Relaxed structures from a DFT study of an O vacancy near the interface of orthorhombic HfO2(100) on amorphous SiO2

They can include metastable forms and reference structures, such as a clean host or a free molecule. Learned potentials proposed many of the starting structures, and made any amorphous part.

A periodic cell (Hf50O173Si37, charge -1, net moment 1 μB), relaxed in r2SCAN:
260
Lattice="11.2608 0 0 0.0512 11.2991 0 0 0 25.829" pbc="T T T"
O 9.663 7.958 0.017
O 11.154 10.195 0.033
O 2.891 5.993 0.144
O 6.715 1.054 0.153
O 4.934 7.641 0.236
O 9.266 1.916 0.323
O 0.365 6.75 0.337
O 7.247 8.826 0.254
O 2.436 10.887 0.382
O 4.764 4.075 0.576
Hf 2.393 1.804 0.933
Hf 9.074 4.12 0.972
Hf 1.153 4.963 1.014
Hf 3.552 9.287 1.108
Hf 11.254 8.559 1.206
Hf 6.806 10.662 1.261
Hf 10.411 0.602 1.446
Hf 5.829 2.73 1.433
Hf 4.608 5.869 1.36
Hf 8.196 7.377 1.404
O 4.213 1.45 1.713
O 8.773 10.674 1.742
O 10.878 3.695 1.867
O 6.567 6.192 1.861
O 1.866 8.397 1.887
O 2.033 3.313 2.426
O 5.287 10.013 2.383
O 0.932 1.065 2.452
O 7.606 3.327 2.457
O 3.057 5.492 2.581
O 8.844 5.572 2.583
O 9.879 7.894 2.565
O 6.522 0.915 2.716
O 4.155 7.794 2.67
O 11.003 10.175 2.683
O 0.679 6.117 2.964
O 7.469 8.653 2.99
O 3.015 10.643 3.037
O 9.745 1.621 3.116
Hf 4.614 0.558 3.588
Hf 0.275 2.83 3.613
Hf 6.964 5.09 3.615
Hf 2.391 7.257 3.619
Hf 9.235 9.662 3.707
Hf 3.51 3.985 3.932
Hf 7.894 1.821 4.023
Hf 10.231 6.269 4.026
Hf 5.621 8.572 3.964
Hf 1.275 10.827 3.977
O 3.378 1.891 4.458
O 10.296 4.205 4.531
O 5.845 6.547 4.524
O 1.237 8.727 4.495
O 8.08 11.055 4.553
O 0.483 1.28 5.028
O 5.037 10.332 5.019
O 7.261 3.566 5.074
O 2.774 5.796 5.096
O 9.516 8.073 5.051
O 1.673 3.541 5.209
O 8.439 5.804 5.232
O 3.917 8.061 5.25
O 6.14 1.294 5.305
O 10.665 10.328 5.256
O 4.684 4.228 5.666
O 0.175 6.502 5.728
O 6.914 8.803 5.697
O 9.104 2.014 5.771
O 2.41 11.016 5.754
Hf 4.551 6.321 6.239
Hf 0.07 8.592 6.247
Hf 2.278 1.792 6.26
Hf 9.064 4.072 6.277
Hf 6.82 10.852 6.265
Hf 10.312 0.622 6.589
Hf 5.842 2.868 6.648
Hf 1.37 5.1 6.62
Hf 8.071 7.392 6.576
Hf 3.634 9.641 6.597
O 6.387 6.192 7.12
O 1.907 8.505 7.129
O 4.106 1.727 7.175
O 10.895 3.95 7.166
O 8.63 10.78 7.176
O 0.812 1.127 7.592
O 9.855 7.923 7.628
O 5.39 10.199 7.65
O 7.608 3.421 7.721
O 3.149 5.623 7.671
O 8.743 5.657 7.833
O 4.262 7.935 7.844
O 10.993 10.161 7.803
O 6.498 1.149 7.95
O 1.982 3.367 7.916
O 0.765 6.224 8.344
O 7.492 8.514 8.347
O 9.73 1.729 8.434
O 5.23 3.932 8.415
O 3.064 10.769 8.382
Hf 2.49 7.392 8.847
Hf 4.716 0.636 8.931
Hf 0.176 2.87 8.921
Hf 6.918 5.197 8.89
Hf 9.185 9.695 8.855
Hf 1.21 10.786 9.123
Hf 10.169 6.396 9.158
Hf 7.894 1.917 9.328
Hf 3.408 4.023 9.321
Hf 5.67 8.668 9.274
O 1.208 8.724 9.647
O 5.666 6.569 9.684
O 10.267 4.324 9.819
O 8.224 11.206 9.95
O 3.506 1.945 9.97
O 0.619 1.216 10.098
O 2.715 5.81 10.238
O 9.558 8.134 10.22
O 5.124 10.429 10.244
O 10.659 10.338 10.334
O 7.261 3.7 10.399
O 8.371 5.952 10.381
O 3.86 8.164 10.522
O 6.145 1.449 10.599
O 1.586 3.527 10.606
O 4.621 4.28 11.043
O 11.257 6.54 11.008
O 6.955 8.91 10.966
O 9.096 2.196 11.15
O 2.244 10.809 11.106
Hf 4.442 6.376 11.419
Hf 0.128 8.635 11.413
Hf 2.161 1.55 11.485
Hf 9.003 4.26 11.471
Hf 6.709 10.923 11.639
Hf 9.945 0.407 11.65
Hf 1.226 5.251 11.826
Hf 8.205 7.532 11.821
Hf 5.889 3.038 12.079
O 6.359 6.32 12.146
O 1.815 8.211 12.291
Hf 3.345 9.473 12.263
O 10.807 3.979 12.497
O 0.278 1.472 12.602
O 8.441 11.027 12.57
O 3.002 5.784 12.809
O 3.468 1.003 12.93
O 9.869 8.157 12.867
O 10.973 10.29 12.907
O 8.763 5.782 12.966
O 6.086 1.257 13.105
O 5.169 10.344 13.055
O 1.891 3.268 13.242
O 7.455 3.775 13.209
O 4.603 7.708 13.15
Si 0.277 2.865 13.394
O 7.279 8.227 13.543
O 4.538 3.409 13.574
Si 6.084 7.189 13.557
Si 4.783 0.503 13.747
O 0.792 5.835 13.758
Si 10.319 9.261 13.99
Si 7.802 5.125 14.12
O 2.728 9.851 14.149
Si 2.274 6.106 14.295
Si 3.157 3.495 14.36
O 6.465 5.97 14.607
O 0.323 8.707 14.816
O 10.991 2.687 14.858
Si 1.901 8.909 15.146
O 9.191 9.61 15.102
O 2.88 4.869 15.158
O 2.552 7.42 15.168
O 4.754 0.668 15.379
O 2.837 2.332 15.452
O 8.696 4.962 15.456
O 0.388 0.295 15.95
Si 11.03 1.761 16.18
Si 4.086 1.82 16.337
O 9.491 7.35 16.405
O 5.026 3.155 16.498
O 9.482 1.549 16.601
Si 9.2 8.942 16.592
Si 9.395 5.764 16.687
O 1.832 9.514 16.672
O 10.794 5.017 17.031
Si 0.595 10.454 17.12
O 0.557 2.624 17.298
O 7.47 3.094 17.262
O 7.775 9.152 17.395
O 10.444 9.658 17.372
Si 6.01 3.599 17.7
Si 8.654 2.181 17.833
O 3.673 1.391 17.854
Si 11.055 3.81 18.096
O 6.068 5.176 18.097
O 8.611 5.572 18.073
O 0.933 11.284 18.473
O 7.986 0.989 18.682
O 9.694 3.108 18.674
Si 7.062 8.914 18.862
O 5.542 2.778 19.01
Si 7.313 5.811 18.963
O 5.448 9.061 19.152
Si 4.247 1.863 19.317
O 0.681 4.317 19.319
O 7.295 7.38 19.264
O 1.272 6.896 19.666
O 7.785 9.939 19.882
Si 0.335 10.935 19.935
Si 8.414 0.097 19.957
O 10.047 11.278 19.983
O 4.733 0.564 20.121
O 0.527 9.354 20.063
O 3.28 2.668 20.359
O 7.449 5.054 20.376
Si 1.165 5.431 20.353
O 3.071 8.731 20.395
Si 1.537 8.226 20.56
Si 4.682 8.788 20.583
O 2.639 5.108 20.897
O 0.985 0.461 21.112
O 5.076 4.349 21.19
O 7.987 0.871 21.283
O 5.193 7.434 21.314
Si 3.561 3.906 21.412
O 0.183 5.508 21.64
Si 4.69 0.193 21.704
Si 6.581 4.617 21.665
O 5.07 9.922 21.678
O 1.061 7.926 22.081
O 7.236 3.264 22.226
O 3.254 0.445 22.331
Si 7.242 1.674 22.434
Si 1.683 0.672 22.542
O 5.742 1.083 22.545
O 6.508 5.774 22.797
Si 0.456 6.599 22.82
Si 5.465 7.018 22.865
O 3.359 3.674 23.006
O 1.373 2.151 23.121
O 4.088 6.67 23.612
O 1.23 10.882 23.64
O 10.362 6.737 23.676
O 6.164 8.215 23.723
O 8.089 1.435 23.79
O 1.629 6.187 23.827
Si 2.491 2.853 24.116
Si 2.832 6.939 24.642
O 3.288 1.715 24.913
O 2.655 8.468 25.128
Si 5.861 8.666 25.233
Si 1.135 11.038 25.233
Si 7.889 1.938 25.292
Si 10.163 6.406 25.272
O 1.865 3.568 25.482
O 10.639 4.769 25.535
O 7.4 3.434 25.648
O 5.196 10.095 25.607
O 0.576 1.209 25.75
O 8.599 5.881 25.804

A periodic cell (Hf50O173Si37), relaxed in r2SCAN:
260
Lattice="11.2608 0 0 0.0512 11.2991 0 0 0 25.829" pbc="T T T"
O 9.638 7.998 0.003
O 11.154 10.245 0.027
O 6.715 1.065 0.133
O 2.853 6.025 0.217
O 4.926 7.663 0.224
O 9.262 1.927 0.303
O 0.313 6.766 0.339
O 7.231 8.851 0.261
O 2.44 10.932 0.389
O 4.808 4.128 0.516
Hf 2.402 1.86 0.937
Hf 9.051 4.133 0.944
Hf 1.057 4.948 0.926
Hf 3.543 9.314 1.099
Hf 11.257 8.596 1.181
Hf 4.628 5.901 1.318
Hf 6.812 10.689 1.252
Hf 10.422 0.63 1.432
Hf 5.859 2.776 1.37
Hf 8.203 7.403 1.404
O 8.766 10.705 1.742
O 4.218 1.572 1.77
O 10.847 3.692 1.832
O 6.568 6.19 1.876
O 1.849 8.427 1.9
O 0.949 1.107 2.446
O 2.012 3.42 2.411
O 7.632 3.355 2.426
O 5.319 10.059 2.397
O 8.875 5.6 2.563
O 4.15 7.887 2.643
O 9.907 7.912 2.551
O 6.483 1.006 2.71
O 3.314 5.557 2.742
O 11.004 10.206 2.669
O 0.751 6.093 2.95
O 7.485 8.64 2.992
O 3.023 10.674 3.025
O 9.754 1.635 3.111
Hf 4.61 0.535 3.598
Hf 0.263 2.85 3.601
Hf 7.049 5.112 3.631
Hf 2.42 7.297 3.619
Hf 9.248 9.673 3.707
Hf 7.908 1.824 4.016
Hf 3.413 4.039 4.029
Hf 10.282 6.285 4.008
Hf 5.634 8.567 3.957
Hf 1.27 10.845 3.972
O 3.442 1.937 4.454
O 10.298 4.222 4.51
O 5.802 6.501 4.47
O 1.246 8.747 4.499
O 8.066 11.062 4.524
O 0.497 1.295 5.013
O 7.263 3.571 5.049
O 9.53 8.085 5.041
O 5.04 10.326 5.014
O 2.723 5.812 5.14
O 1.669 3.538 5.213
O 8.446 5.816 5.2
O 3.924 8.055 5.237
O 10.672 10.345 5.245
O 6.142 1.3 5.294
O 4.665 4.245 5.686
O 0.163 6.509 5.73
O 6.913 8.794 5.684
O 2.433 11.035 5.73
O 9.111 2.025 5.758
Hf 2.285 1.79 6.27
Hf 9.069 4.082 6.278
Hf 4.553 6.329 6.257
Hf 0.073 8.606 6.253
Hf 6.822 10.857 6.264
Hf 10.315 0.634 6.593
Hf 5.84 2.872 6.649
Hf 8.087 7.403 6.578
Hf 3.636 9.643 6.601
Hf 1.358 5.118 6.656
O 6.398 6.197 7.097
O 1.912 8.511 7.125
O 4.109 1.733 7.17
O 10.893 3.95 7.158
O 8.636 10.781 7.154
O 0.823 1.131 7.584
O 9.864 7.93 7.625
O 5.395 10.204 7.64
O 7.612 3.427 7.702
O 3.157 5.63 7.687
O 8.749 5.665 7.817
O 4.267 7.941 7.832
O 10.996 10.172 7.798
O 6.501 1.155 7.935
O 1.982 3.372 7.912
O 0.767 6.232 8.347
O 7.498 8.52 8.33
O 9.735 1.73 8.421
O 5.237 3.933 8.409
O 3.067 10.774 8.367
Hf 4.724 0.641 8.934
Hf 0.18 2.873 8.929
Hf 6.922 5.2 8.888
Hf 2.502 7.402 8.86
Hf 9.188 9.703 8.857
Hf 1.216 10.786 9.13
Hf 10.168 6.403 9.166
Hf 7.898 1.919 9.327
Hf 3.412 4.027 9.328
Hf 5.679 8.671 9.274
O 1.205 8.728 9.64
O 5.669 6.57 9.669
O 10.27 4.328 9.81
O 8.216 11.207 9.928
O 3.508 1.947 9.962
O 0.62 1.22 10.094
O 2.714 5.816 10.239
O 9.559 8.142 10.214
O 5.126 10.431 10.235
O 10.661 10.344 10.333
O 7.268 3.703 10.386
O 8.374 5.955 10.373
O 3.865 8.167 10.506
O 6.147 1.452 10.586
O 1.59 3.53 10.6
O 4.628 4.285 11.035
O 11.254 6.542 11.007
O 6.96 8.912 10.951
O 9.102 2.195 11.139
O 2.245 10.812 11.099
Hf 4.442 6.381 11.419
Hf 0.13 8.639 11.418
Hf 2.167 1.553 11.487
Hf 9.006 4.261 11.471
Hf 6.712 10.925 11.634
Hf 9.96 0.411 11.657
Hf 1.228 5.255 11.831
Hf 8.209 7.536 11.822
Hf 5.893 3.041 12.081
O 6.361 6.328 12.136
O 1.823 8.208 12.276
Hf 3.348 9.478 12.271
O 10.812 3.977 12.495
O 0.287 1.475 12.601
O 8.446 11.026 12.555
O 3.01 5.785 12.807
O 3.478 0.997 12.92
O 9.873 8.16 12.864
O 10.978 10.29 12.91
O 8.765 5.786 12.959
O 5.18 10.346 13.05
O 6.094 1.258 13.093
O 4.606 7.717 13.139
O 1.9 3.271 13.231
O 7.461 3.781 13.199
Si 0.286 2.868 13.397
O 7.28 8.235 13.533
O 4.543 3.408 13.565
Si 6.086 7.196 13.551
Si 4.794 0.505 13.744
O 0.8 5.836 13.757
Si 10.324 9.259 13.996
Si 7.807 5.13 14.12
O 2.728 9.851 14.144
Si 2.283 6.104 14.297
Si 3.163 3.493 14.358
O 6.467 5.975 14.597
O 0.333 8.698 14.808
O 11.014 2.687 14.863
Si 1.908 8.905 15.147
O 9.198 9.605 15.107
O 2.887 4.866 15.155
O 2.567 7.42 15.161
O 4.765 0.674 15.372
O 2.841 2.326 15.441
O 8.699 4.965 15.453
O 0.399 0.291 15.961
Si 11.039 1.757 16.185
Si 4.09 1.821 16.333
O 9.501 7.345 16.403
O 5.019 3.163 16.497
O 9.484 1.553 16.582
Si 9.207 8.935 16.599
Si 9.399 5.761 16.691
O 1.841 9.506 16.67
O 10.793 5.005 17.032
Si 0.607 10.445 17.126
O 7.468 3.097 17.242
O 0.558 2.615 17.313
O 7.784 9.14 17.404
O 10.455 9.649 17.375
Si 6.012 3.6 17.698
O 3.675 1.384 17.845
Si 8.647 2.177 17.812
Si 11.046 3.801 18.103
O 6.073 5.172 18.113
O 8.613 5.576 18.076
O 0.958 11.252 18.487
O 7.974 0.977 18.646
O 9.681 3.098 18.668
Si 7.065 8.908 18.87
O 5.551 2.765 19.002
Si 7.319 5.81 18.975
O 5.448 9.048 19.155
Si 4.253 1.855 19.306
O 0.659 4.312 19.333
O 7.3 7.378 19.286
O 1.247 6.895 19.676
Si 8.41 0.105 19.931
O 7.778 9.947 19.886
Si 0.327 10.93 19.94
O 10.044 11.293 19.952
O 4.732 0.555 20.112
O 0.495 9.35 20.117
O 3.286 2.666 20.347
O 7.463 5.06 20.392
Si 1.153 5.427 20.358
O 3.057 8.741 20.366
Si 1.531 8.225 20.565
Si 4.665 8.782 20.575
O 2.631 5.107 20.894
O 0.971 0.47 21.114
O 7.993 0.906 21.246
O 5.077 4.364 21.159
O 5.14 7.424 21.329
Si 3.568 3.909 21.388
Si 4.691 0.185 21.692
Si 6.573 4.626 21.666
O 0.188 5.501 21.663
O 5.053 9.911 21.676
O 1.115 7.906 22.103
O 7.212 3.273 22.247
O 3.26 0.455 22.329
Si 7.24 1.678 22.41
Si 1.688 0.679 22.529
O 5.752 1.065 22.535
O 6.476 5.775 22.808
Si 0.464 6.599 22.829
Si 5.432 7.017 22.875
O 3.387 3.676 22.989
O 1.392 2.157 23.121
O 1.241 10.9 23.644
O 4.068 6.671 23.661
O 10.354 6.774 23.661
O 6.144 8.223 23.719
O 8.099 1.424 23.763
O 1.601 6.178 23.885
Si 2.518 2.861 24.095
Si 2.806 6.946 24.679
O 3.316 1.751 24.935
Si 10.127 6.446 25.247
O 2.622 8.479 25.159
Si 5.853 8.691 25.222
Si 1.143 11.083 25.23
Si 7.896 1.932 25.257
O 1.871 3.592 25.449
O 10.609 4.785 25.486
O 7.392 3.429 25.616
O 5.184 10.116 25.61
O 0.586 1.254 25.75
O 8.58 5.907 25.793

A periodic cell (Hf50O173Si37, charge +1, net moment 1 μB), relaxed in r2SCAN:
260
Lattice="11.2608 0 0 0.0512 11.2991 0 0 0 25.829" pbc="T T T"
O 9.633 8.005 0.002
O 11.162 10.257 0.03
O 6.75 1.033 0.096
O 2.851 6.034 0.241
O 4.911 7.703 0.203
O 7.226 8.842 0.243
O 9.276 1.932 0.284
O 0.288 6.755 0.353
O 2.451 10.956 0.377
O 4.852 4.147 0.688
Hf 2.407 1.876 0.936
Hf 9.037 4.133 0.925
Hf 1.034 4.935 0.897
Hf 3.537 9.339 1.094
Hf 11.266 8.601 1.173
Hf 5.918 2.673 1.281
Hf 4.631 5.986 1.31
Hf 6.829 10.659 1.255
Hf 10.432 0.63 1.42
Hf 8.209 7.412 1.402
O 8.78 10.709 1.73
O 4.219 1.581 1.784
O 10.829 3.705 1.822
O 6.565 6.203 1.909
O 1.851 8.435 1.91
O 0.945 1.119 2.445
O 7.542 3.398 2.413
O 1.999 3.45 2.41
O 5.322 10.069 2.402
O 8.893 5.607 2.561
O 4.16 7.898 2.625
O 9.919 7.915 2.55
O 6.485 1.021 2.684
O 11.008 10.212 2.668
O 3.463 5.552 2.825
O 0.8 6.082 2.957
O 7.488 8.669 2.969
O 3.021 10.679 3.019
O 9.734 1.66 3.086
Hf 4.603 0.529 3.599
Hf 0.234 2.85 3.596
Hf 2.436 7.306 3.625
Hf 7.131 5.169 3.681
Hf 9.258 9.678 3.712
Hf 7.905 1.827 4.019
Hf 10.322 6.296 4.007
Hf 5.643 8.575 3.963
Hf 1.266 10.848 3.976
Hf 3.316 4.035 4.091
O 3.439 1.945 4.454
O 10.288 4.23 4.502
O 5.839 6.516 4.478
O 1.254 8.742 4.502
O 8.067 11.077 4.512
O 0.486 1.297 5.008
O 7.259 3.589 5.032
O 9.534 8.089 5.036
O 5.035 10.326 5.015
O 1.635 3.537 5.223
O 2.69 5.816 5.167
O 8.464 5.829 5.19
O 3.932 8.046 5.225
O 10.678 10.347 5.244
O 6.136 1.311 5.275
O 4.668 4.248 5.648
O 9.105 2.03 5.75
O 0.149 6.508 5.741
O 6.926 8.81 5.67
O 2.432 11.036 5.726
Hf 2.276 1.777 6.288
Hf 9.074 4.083 6.293
Hf 4.552 6.33 6.268
Hf 0.072 8.611 6.265
Hf 6.819 10.869 6.267
Hf 10.308 0.636 6.602
Hf 8.086 7.419 6.591
Hf 3.634 9.641 6.608
Hf 5.833 2.875 6.655
Hf 1.347 5.128 6.691
O 6.4 6.199 7.089
O 1.915 8.509 7.124
O 8.635 10.78 7.145
O 4.106 1.737 7.163
O 10.887 3.95 7.161
O 0.818 1.128 7.587
O 9.865 7.932 7.626
O 5.396 10.204 7.636
O 7.61 3.428 7.692
O 3.162 5.629 7.695
O 8.747 5.669 7.811
O 4.27 7.94 7.824
O 10.993 10.176 7.8
O 6.497 1.16 7.92
O 1.975 3.373 7.912
O 7.497 8.52 8.321
O 9.731 1.731 8.413
O 5.231 3.935 8.395
O 0.766 6.238 8.355
O 3.065 10.777 8.359
Hf 4.727 0.642 8.94
Hf 0.178 2.871 8.944
Hf 6.922 5.2 8.893
Hf 2.508 7.406 8.873
Hf 9.186 9.706 8.865
Hf 1.217 10.783 9.142
Hf 10.162 6.405 9.178
Hf 7.897 1.916 9.332
Hf 3.409 4.026 9.339
Hf 5.679 8.67 9.281
O 1.201 8.728 9.638
O 5.669 6.569 9.662
O 10.266 4.328 9.808
O 8.203 11.205 9.913
O 3.504 1.945 9.957
O 0.615 1.218 10.099
O 2.711 5.816 10.242
O 9.555 8.144 10.214
O 5.122 10.431 10.232
O 10.657 10.344 10.338
O 7.269 3.701 10.38
O 8.373 5.954 10.372
O 3.866 8.166 10.497
O 6.143 1.451 10.578
O 1.589 3.53 10.596
O 6.96 8.91 10.943
O 4.63 4.285 11.028
O 11.249 6.541 11.01
O 9.104 2.19 11.133
O 2.242 10.81 11.099
Hf 4.44 6.381 11.422
Hf 0.129 8.637 11.426
Hf 2.169 1.55 11.495
Hf 9.005 4.259 11.477
Hf 6.71 10.923 11.635
Hf 9.971 0.411 11.67
Hf 1.228 5.258 11.838
Hf 8.208 7.535 11.83
Hf 5.893 3.041 12.089
O 6.357 6.33 12.134
O 1.827 8.201 12.267
Hf 3.347 9.478 12.287
O 10.814 3.973 12.492
O 8.447 11.021 12.544
O 0.294 1.474 12.607
O 3.015 5.783 12.81
O 3.484 0.988 12.916
O 9.873 8.157 12.865
O 10.979 10.284 12.916
O 8.762 5.784 12.959
O 6.098 1.255 13.087
O 4.604 7.721 13.134
O 5.185 10.343 13.052
O 1.911 3.271 13.221
O 7.463 3.781 13.195
Si 0.296 2.871 13.4
O 7.276 8.237 13.528
O 4.546 3.404 13.563
Si 6.083 7.196 13.552
Si 4.8 0.502 13.748
O 0.805 5.832 13.759
Si 10.326 9.251 14.005
Si 7.807 5.128 14.125
O 2.723 9.846 14.149
Si 2.288 6.099 14.303
Si 3.166 3.488 14.36
O 6.464 5.974 14.594
O 0.337 8.684 14.807
O 11.047 2.697 14.871
O 9.197 9.594 15.112
O 2.89 4.859 15.157
O 2.575 7.416 15.162
Si 1.908 8.897 15.157
O 4.771 0.673 15.372
O 2.842 2.315 15.434
O 8.697 4.962 15.456
O 0.405 0.284 15.967
Si 11.052 1.755 16.185
Si 4.088 1.816 16.337
O 9.507 7.335 16.406
O 9.488 1.563 16.545
O 5.008 3.163 16.503
Si 9.207 8.924 16.606
Si 9.4 5.753 16.698
O 1.839 9.496 16.677
O 10.79 4.988 17.035
Si 0.606 10.438 17.133
O 7.46 3.086 17.227
O 0.561 2.601 17.327
O 7.784 9.123 17.409
O 10.453 9.643 17.379
Si 6.011 3.591 17.701
O 3.672 1.373 17.845
Si 8.643 2.162 17.781
Si 11.035 3.785 18.109
O 6.077 5.16 18.128
O 8.614 5.569 18.083
O 0.955 11.237 18.498
O 7.986 0.935 18.588
O 9.667 3.076 18.658
Si 7.063 8.897 18.874
O 5.557 2.746 19.002
Si 7.322 5.801 18.987
O 5.444 9.036 19.151
Si 4.254 1.844 19.304
O 0.633 4.299 19.35
O 7.297 7.369 19.301
O 1.218 6.889 19.683
Si 8.406 0.102 19.901
O 7.773 9.943 19.887
Si 0.321 10.926 19.95
O 10.039 11.296 19.971
O 4.728 0.545 20.116
O 0.478 9.348 20.151
O 3.288 2.66 20.344
O 3.043 8.735 20.346
O 7.471 5.055 20.41
Si 1.137 5.42 20.361
Si 1.522 8.217 20.567
Si 4.65 8.771 20.561
O 2.62 5.104 20.888
O 0.98 0.475 21.112
O 5.074 4.373 21.14
O 7.964 0.954 21.178
O 5.108 7.41 21.324
Si 3.568 3.912 21.37
Si 4.695 0.17 21.692
Si 6.563 4.628 21.67
O 0.186 5.488 21.68
O 5.037 9.893 21.672
O 1.139 7.888 22.115
O 3.272 0.453 22.348
O 7.179 3.275 22.281
Si 7.237 1.676 22.382
Si 1.699 0.675 22.523
O 5.765 1.032 22.544
O 6.45 5.774 22.818
Si 0.463 6.592 22.833
Si 5.409 7.019 22.867
O 3.4 3.686 22.98
O 1.416 2.146 23.139
O 1.243 10.897 23.64
O 8.135 1.399 23.716
O 4.051 6.685 23.678
O 10.349 6.786 23.66
O 6.128 8.235 23.699
O 1.581 6.169 23.918
Si 2.545 2.868 24.087
Si 2.787 6.954 24.689
O 3.374 1.801 24.962
Si 7.934 1.906 25.204
Si 10.111 6.452 25.237
O 2.589 8.484 25.179
Si 5.85 8.718 25.193
Si 1.148 11.092 25.22
O 1.874 3.598 25.44
O 10.581 4.781 25.467
O 7.388 3.392 25.574
O 5.193 10.14 25.608
O 0.597 1.265 25.745
O 8.563 5.911 25.793
